formula & system & theory & remark & result \\
\hline
water-mediated cleavage of the Si-O bond of Si(CH2OH)(OH)2-OSiH3 in the aqueous phase (cluster stand-in for a low-k film or silane monolayer) & 3 further explicit waters, in pure water, associative path & ωB97M-V/C-PCM//B3LYP-D4 & this method missed its lab check; in ωB97M-V/SMD it lies below a neighboring minimum, so is no barrier from that side & free energy of TS1 with respect to the isolated reactants at 25 °C (Si–O formation with 2 H transfers) 83.4 kJ mol⁻¹; free energy of the second transition state (Si–O bond breaking and hydrogen transfer) with respect to the isolated reactants at 25 °C 82.7 kJ mol⁻¹ \\
aqueous cleavage of the Ge-O bond of Ge(GeH3)3-OGeH3 (a cluster model of germanium's native oxide) by acid hydrolysis with H3O⁺ & 3 further explicit waters, etchant at 1 mol/L, associative path & ωB97M-V/C-PCM//B3LYP-D4 & this method missed its lab check; no saddle was found, so a constrained structure stands in for it & ΔG_TS1 relative to the sum of the isolated reactants (Ge–O bond making, T = 25 °C) 50.2 kJ mol⁻¹ \\
HF2⁻-mediated Ge–Si bond breaking with NH4⁺ participation in the SiGe model compound Ge(SiH3)2(OH)-SiH3 in water & 3 further explicit waters, etchant at 1 mol/L, its parts already together, direct path with no adduct & r2SCAN-D4/SMD//B3LYP-D4 & this method missed its lab check; no saddle was found, so a constrained structure stands in for it; in ωB97M-V/SMD it lies below a neighboring minimum, so is no barrier from that side & TS1 Gibbs energy minus the sum of the isolated reactant Gibbs energies (Ge-F formation, Ge-Si scission, T = 25 °C) 151.9 kJ mol⁻¹ \\
OH⁻-induced splitting of the Si–Si linkage in Si(SiH3)2F-SiH3 (a molecular model of silicon) in water with N(CH3)4⁺ present & 3 further explicit waters, etchant at 1 mol/L, its parts already together, associative path & ωB97M-V/SMD//B3LYP-D4 & this method missed its lab check; in ωB97M-V/SMD it lies below a neighboring minimum, so is no barrier from that side; a structure keeps a stray imaginary mode & G(TS1) − G(separated reactants) for Si–O bond formation with H transfer at 25 °C 13.4 kJ mol⁻¹ \\